Computed values

* α-cristobalite SiO2(101) surface with 4.9 single silanol groups/nm², reaction O-H* + AlMe2(OiPr) → O-AlMe2* + iPrOH (first ligand exchange), A_cell = 1.63 nm²: rev-vdW-DF2//r2SCAN+rVV10 (remark: not checked against measurements) E_ads before reaction (negative = bound) -1.46 eV, reaction energy after byproduct desorption, relative to the separated reactants -0.71 eV, net energy change from isolated reactants to isolated products at the most favorable site examined -1.00 eV, reaction energy from isolated reactants to adsorbed products (before desorption) -1.98 eV, E_des of the gas-phase product 1.27 eV
* Si(111) with one H on each top Si atom, etch step (*Si)2SiCl2 + Cl2(g) → (*Si)SiCl3 + *SiCl (Cl2 breaking the Si-Si back bond; once the site has reacted with 1 HCl), 1.15 nm² slab cell: rev-vdW-DF2//r2SCAN+rVV10 (remark: not checked against measurements) reactant adsorption energy before reaction (negative means binding) -0.26 eV, reaction energy relative to the separated reactants, at the most favorable site found -1.87 eV